DFT (LDA) predicts that Ga3Zn3Cu2 (space group R32) (using the Ag2Zn3Ga3 cell parameters) has an average DOS within approximately ±0.2 eV of the Fermi level of 0.217 states/eV per atom.
DFT-PBEsol gives Mn2N (space group Pbcn) (ferromagnetic (100) planes stacked antiferromagnetically) a theoretical density of 7.772 g/cm^3 and an average nearest-neighbour interatomic distance of 1.857 Å. When Mn2N (phase not stated) is measured, the density is 6.51 g/cm³ (X-ray).
hybrid DFT (HSE06) gives Sc4Se4TeS (space group C2/m) a calculated lowest direct bandgap of 1.930 eV.
hybrid DFT (HSE06) predicts that Cr4V2C3N3 (space group P3m1) has an average volume per atom of 8.1 Å^3/atom.
DFT-PBEsol predicts that WZr3N6 (space group Cmc21) has a direction-averaged hole mass mh (harmonic mean) of 1.631 m_0.
LAK predicts that Ag3LiNa2C6 (space group R32) has an electron effective mass m* of 0.42 m_0.
DFT-PBEsol gives MnNaSb2 (space group P4/nmm) an average DOS within approximately ±0.2 eV of the Fermi level of 0.642 states/eV per atom and a maximum local spin moment of 3.320 Bohr magnetons.
DFT-PBEsol predicts that Pd2Pt2Ba2Sb3 (space group I-4m2) has an elastic stiffness c33 of 140.7 GPa, an elastic stiffness c44 of 31.71 GPa, a νH of 0.341, a polycrystalline longitudinal sound velocity of 3.702 km s⁻¹, a polycrystalline transverse sound velocity of 1.820 km s⁻¹ and a Debye temperature (elastic) of 208.7 K.